At the DFT-HSE06 level, a (11-20)-oriented trigonal Hg3S2Se surface (P3m1) (4.2 Å film) shows a theoretical band gap of 1.98 eV.
At the DFT-r2SCAN level, a (311)-oriented L12 TiPt3 surface (Pm-3m) (4.7 Å film) shows a theoretical band gap of 0.00 eV.
According to DFT-HSE06, a (0001)-oriented rhombohedral Sc4Co2Cu surface (R-3m) (14.1 Å film) has a theoretical band gap of 0.00 eV.
According to DFT-HSE06, a (11-20)-oriented trigonal HfZr2SiC4 surface (P3m1) (5.2 Å film) has a theoretical band gap of 0.68 eV.
At the PBEsol+DMFT level, a (001)-oriented monoclinic MgFeF4 surface (C2/c) (5.3 Å film) shows a theoretical band gap of 4.55 eV.
According to HISS, a (010)-oriented monoclinic K2S2O5 surface (P21/m) (12.3 Å film) has a theoretical band gap of 5.20 eV.
According to DFT-PBEsol, a thin (10-10)-oriented layer of Ba2TiMnSe6 (about 12 Å thick) (remark: not the ground state) has a theoretical band gap of 0.00 eV.
At the DFT-HSE06 level, monoclinic Hf3ZrPt4Ga2Bi2 (C2) shows a theoretical band gap of 1.16 eV.
According to DFT-HSE06, the (0001) surface of Pd3S2 (R32) (10.3 Å film) has a theoretical band gap of 0.00 eV.
At the DFT-HSE06 level, a (010)-oriented monoclinic In3GaPAs3 surface (Cm) (10.5 Å film) shows a theoretical band gap of 1.49 eV.
At the DFT-HSE06 level, a (11-20)-oriented hexagonal Sc4SnBiN2 surface (P-6m2) (8.3 Å film) shows a theoretical band gap of 0.00 eV.
At the DFT-PBEsol level, a (100) film of HfCuSi2 (about 7 Å thick, with Ni for the outermost Cu) shows a theoretical band gap of 0.00 eV.
According to DFT-HSE06, Cs3KHf4Te8 (R3m) has a theoretical band gap of 0.00 eV.
At the DFT-HSE06 level, monoclinic RbInTe (P21/m) shows a theoretical band gap of 0.20 eV.
At the DFT (LDA) level, triclinic Sr2CrN3 (P-1) shows a theoretical band gap of 0.61 eV.
According to DFT-r2SCAN, a (111)-oriented cubic UAl3 surface (Pm-3m) (9.7 Å film) (remark: not the ground state) has a theoretical band gap of 0.00 eV. Measurements on bulk UAl3 (Pm-3m) find a band gap of 0 eV (a metal, no gap).
At the DFT-PBEsol level, the (010) surface of ZrInSb2 (Amm2) (7.9 Å film) shows a theoretical band gap of 0.00 eV.
According to DFT-HSE06, a (110)-oriented tetragonal Sc5IrZn4 surface (P4/mmm) (9.3 Å film) has a theoretical band gap of 0.00 eV.
At the HISS level, the (001) surface of Ti5TaRu6 (Immm) (19.5 Å film) shows a theoretical band gap of 0.00 eV.
At the HSE06+D3(BJ) level, a freestanding sheet of monoclinic ZrTi2Sn2Se10 (C2/m) (1 layer) shows a theoretical band gap of 0.85 eV.
According to HSEsol+SOC, a (100)-oriented tetragonal Au2AgIn surface (I-4m2) (6.1 Å film) has a theoretical band gap of 0.00 eV.
At the DFT-HSE06 level, a (0001)-oriented rhombohedral Fe3Ir surface (R-3m) (5.1 Å film) shows a theoretical band gap of 0.00 eV.
According to DFT-PBEsol, La2Sc4Ge3O2 (I4/mmm) has a theoretical band gap of 0.00 eV.
According to DFT-HSE06, tetragonal PdNiCu (I4mm) has a theoretical band gap of 0.00 eV.
According to HSE12s, a (311)-oriented L12 VRh3 surface (6.8 Å film) has a theoretical band gap of 0.00 eV.
At the r2SCAN+rVV10 level, the (100) surface of Pd3Zn2O8 (C2/m) (9.4 Å film) shows a theoretical band gap of 1.63 eV.
According to DFT-HSE06, a (110)-oriented cubic Fr2Se surface (Fm-3m) (6.0 Å film) has a theoretical band gap of 1.93 eV.
According to DFT-HSE06, Mg2GeO4 (Fddd) has a theoretical band gap of 5.02 eV. Measurements on Mg2GeO4 (spinel, Fd-3m) find an optical gap of 5.1 eV (film, spectroscopic ellipsometry).
At the DFT-PBEsol level, B2 RhAl (Pm-3m) shows a theoretical band gap of 0.00 eV.
At the DFT-HSE06 level, Gd2S3-type Sc2O3 (Pnma) shows a theoretical band gap of 4.04 eV. When Sc2O3 (bixbyite, Ia-3) is measured, the band gap is 6.3 eV.
According to v2-sregTM, hexagonal Y3IrAu2In3 (P-62m) has a theoretical band gap of 0.00 eV.
According to OFR2, orthorhombic Cu8GaSi2 (Immm) has a theoretical band gap of 0.00 eV.